DFT results

According to r²SCAN, rhombohedral La-Sc compound La₂Sc₃ (space group R3̄m) has a mean atomic volume of 28.9 Å³ per atom.

According to GGA-PBEsol, the (11-20) surface of La2FeCoO6 (space group R-3) (8.2 Å film) has a calculated band gap of 0.00 eV.

At the vdW-DF3-opt1 level, the (112̄0) face of rhombohedral barium palladium germanide (Ba₂PdGe) (space group R3m) (6.7 Å thick layer) (remark: doubtful: it includes the strain energy of another functional's geometry) shows a surface energy σ of 0.64 J/m2.

According to r²SCAN, orthorhombic ZrHf₃P₃O (space group Imma) has an enthalpy of formation of -1.52 eV/atom.

According to HSE03, triclinic Sc-Ni-Zn compound ScNi₂Zn₁₀ (space group P1̄) has a mean density of states in a window of roughly ±0.4 eV centred on EF of 0.343 states/eV per atom.

According to r2SCAN+D4, the (010) face of monoclinic rubidium silver mercury selenide (RbAgHgSe₂) (space group C2/m) (8.8 Å thick layer) has an electron affinity (EA) of 2.84 eV.

According to r2SCAN+rVV10, the cubic RbCs₂AsF₆(110) surface (space group Fm3̄m) (6.6 Å thick layer) has a VBM depth below vacuum of 5.25 eV.

At the MACE-MPA-0+D3(BJ) (machine-learned potential) level, trigonal cesium lithium tin chloride (CsLiSnCl₆) (space group P312) shows a B0 of 14 GPa.